Computed values

ordered In0.25Al0.75Te (space group P63mc), Bi substituting for Te (BiTe) (site 1 of 4), 1 in 24; HSE06+D3(BJ) (remark: doubtful: it includes the strain energy of another functional's geometry); substitution energy 1.82 eV
L1₂-ordered Pt3Ag, Sc substituting for Ag (ScAg), 1 in 8; MACE-MPA-0 (machine-learned potential); substitution energy -4.50 eV
Sr2Ga3 (space group C2/c), Al substituting for Ga (site 3 of 3), 1 in 18; r²SCAN; substitution energy 0.53 eV
ordered Mg0.5Cd0.25Hg0.25Se (space group I-42m), As substituting for Se (AsSe), 1 in 16; PET-OMat-S (machine-learned potential); substitution energy 1.85 eV
ordered In0.2Ga0.8Sb (space group I-4), Si substituting for Ga (SiGa), 1 in 12; DFT-LDA (remark: doubtful: it includes the strain energy of another functional's geometry); substitution energy 1.29 eV
rubidium hexafluorozirconate (Rb2ZrF6) (space group P-3m1), Cl substituting for F (ClF), 1 in 18; r2SCAN+rVV10 (remark: doubtful: it includes the strain energy of another functional's geometry); substitution energy 2.42 eV
LaPtAs (space group P63/mmc), Pb substituting for As, 1 in 12; GGA-PBEsol; substitution energy 1.91 eV
Mg7Sc (space group Fm-3m), Y substituting for Sc (YSc), 1 in 8; HSE; substitution energy -0.03 eV
B3 magnesium selenide, Mn substituting for Mg (MnMg), 1 in 27; r2SCAN+rVV10; substitution energy 1.09 eV
Rh2Cu5 (space group P-1), Au substituting for Cu (next to 8 Cu and 4 Rh), 1 in 20; r²SCAN; substitution energy 0.18 eV
MnTiVSe4 (space group P1), Cd substituting for Ti, 1 in 4; r²SCAN; substitution energy 2.96 eV
Cd3Zn4O7 (space group Cm), Al substituting for Zn (site 3 of 4), 1 in 12; r²SCAN; substitution energy -3.45 eV